First-principles data

| compound | case | theory | remark | result |
|---|---|---|---|---|
| amorphous InGaZnO$_4$ | In atom (bonded to 6 O; 3.20 Å from the defect) at an O vacancy with one H 2.7 Å away (charge -1; as H on metal; the missing O was bonded to 1 In and 3 Zn; the metals nearest to the vacant site are In at 1.4 Å, Zn at 2.2 Å, Zn at 2.4 Å, Zn at 3.0 Å and In at 3.2 Å) | r2SCAN meta-GGA | such values missed their lab check, which had only other elements; a learned potential made the glass; metals trap two of the electrons, and in HSE06 such forms are almost never as stable as charge +1; includes a lasting rearrangement of the glass | nuclear quadrupole interaction constant C_Q(¹¹⁵In) -117 MHz; quadrupole asymmetry parameter η 0.64 |
| the reaction CHCHCHCHC* → CHCHC* + C2H2* on Si-terminated HfSi(210) (axes b < c < a) | - | RPBE//rev-vdW-DF2 | not checked against measurements | reaction energy at infinite separation of the adsorbed species 0.47 eV |
| reaction SiO* → O* + Si* on Si-terminated tetragonal MoSi2(112) precovered with 14.5 O per nm² | 1.24 nm² cell | RPBE//rev-vdW-DF2 | not checked against measurements; the surface itself rearranges; the layer rearranges into a higher form than its reference, and a lower one may exist; the layer has a lower arrangement that the search missed; may include a further rebuilding of the surface | reaction energy at infinite separation of the adsorbed species 0.24 eV |
| 4H-SiC | Au substitutional on Si, 4H polytype, charge 0, spin 3/2, on the hexagonal site of Si, about C3v symmetry, nucleus: C with 4 Si at 1.88 to 1.89 Å, 4.77 Å from the atom with the most spin, mean of 3 alike | r2SCAN on HSE06 geometries | - | site spin magnetisation (Voronoi-cell integration) 0.035 electrons |